DFT results

1. clean W(110), reaction MoCp2H2 → MoH(C5H5)2* + H* (MoCp2H2 = bis(cyclopentadienyl)dihydridomolybdenum) at a full inhibitor layer of bis(dimethylamino)dimethylsilane (bound by SiMe2(NMe2)2 → SiC4H12N* + C2H6N*; 1.3 per nm²), cell footprint 1.48 nm²: r²SCAN+rVV10 (remark: the inhibitors move aside, over an unknown barrier) Bader charge of the reacting W atom at the transition state 0.19 e, Bader charge of the reacting Mo atom at the transition state 0.86 e, Bader charge of the reacting H atom at the transition state -0.41 e